Computed values

We ran r2SCAN+rVV10 on a surface Ga atom (bonded to 3 As, and to O of the adsorbate; 0.5 Å below the adsorbate-free surface's top heavy atom) beside reacted H2O2 (split into H2O (on Ga) and O (on As and Ga)) on bare GaAs(110) (coverage 0.74 per nm²) (remark: other products may be lower) and found that its shortest Ga-As bond distance is 2.40 Å, its maximum bond distance r_max(Ga–As) is 2.45 Å and its Ga–O(ads) bond length is 2.10 Å.